DFT results

Within a dielectric-dependent hybrid+SOC, Sr0.5Pb0.5Sn0.75Ti0.25O3/SrGeO3 on SrTiO3(001) (remark: this method failed a lab check: barrier for electrons) is found to have an electron barrier from the first layer into the second of -2.292 eV. Within HSE06+SOC, the interface of In0.9375Ga0.0625As0.75P0.25 with InAs on InAs(001) is found to have an electron barrier from the first layer into the second of -0.110 eV, a hole barrier from the first layer into the second of -0.034 eV, a calculated first layer's gap of 0.444 eV and a calculated second layer's gap of 0.300 eV. the interface of ZnTe with HgxCd1−xSe (x = 0.125) on ZnTe(001) was studied in HSE06+SOC, where its electron barrier from the first layer into the second equals -1.513 eV, its hole barrier from the first layer into the second equals 0.655 eV, its calculated first layer's gap equals 1.989 eV and its calculated second layer's gap equals 1.132 eV. Within HSE06+SOC, the interface of Si1−xGex (x = 0.15625) with Si1−xGex (x = 0.40625) on Si0.75Ge0.25(110) is found to have an electron barrier from the first layer into the second of 0.105 eV, a hole barrier from the first layer into the second of -0.236 eV, a calculated first layer's gap of 1.053 eV and a calculated second layer's gap of 0.922 eV. Within HSE06+SOC, the interface of AlP with AlxGa1−xP (x = 0.5) on GaP(001) is found to have an electron barrier from the first layer into the second of 0.312 eV, a hole barrier from the first layer into the second of -0.304 eV, a calculated first layer's gap of 2.204 eV and a calculated second layer's gap of 2.213 eV. GaAs/In0.1875Al0.8125As0.8125P0.1875 on GaAs(110) was studied in HSE06+SOC, where its electron barrier from the first layer into the second equals 0.119 eV, its hole barrier from the first layer into the second equals 0.451 eV, its calculated first layer's gap equals 1.304 eV and its calculated second layer's gap equals 1.874 eV. the interface of β-(AlxGa1−x)2O3 (x = 0.125) with β-Ga2O3 on β-Ga2O3(010) was studied in a dielectric-dependent hybrid+SOC, where its electron barrier from the first layer into the second equals -0.221 eV, its calculated first layer's gap equals 5.240 eV and its calculated second layer's gap equals 5.041 eV. the interface of InxGa1−xAs (x = 0.4375) with In0.4375Al0.3125Ga0.25As on InP(001) was studied in HSE06+SOC, where its electron barrier from the first layer into the second equals 0.297 eV, its hole barrier from the first layer into the second equals 0.169 eV, its calculated first layer's gap equals 0.627 eV and its calculated second layer's gap equals 1.094 eV. Within HSE06+SOC, the interface of Al0.125Ga0.875As0.4375Sb0.5625 with In0.25Ga0.75As0.6875Sb0.3125 on InP(001) is found to have an electron barrier from the first layer into the second of -0.388 eV, a hole barrier from the first layer into the second of 0.076 eV, a calculated first layer's gap of 0.861 eV and a calculated second layer's gap of 0.550 eV. the interface of In0.3125Al0.375Ga0.3125As with Al0.125Ga0.875As0.375Sb0.625 on InP(001) was studied in HSE06+SOC, where its electron barrier from the first layer into the second equals 0.270 eV, its hole barrier from the first layer into the second equals -0.626 eV, its calculated first layer's gap equals 1.184 eV and its calculated second layer's gap equals 0.828 eV. Within HSE06+SOC, InAs/In0.8125Al0.1875P0.625Sb0.375 on GaSb(001) is found to have an electron barrier from the first layer into the second of 0.670 eV, a hole barrier from the first layer into the second of -0.121 eV, a calculated first layer's gap of 0.263 eV and a calculated second layer's gap of 0.811 eV. the interface of InP with In0.3125Ga0.6875As0.8125Sb0.1875 on InP(001) was studied in HSE06+SOC, where its electron barrier from the first layer into the second equals -0.216 eV, its hole barrier from the first layer into the second equals -0.655 eV, its calculated first layer's gap equals 1.384 eV and its calculated second layer's gap equals 0.513 eV.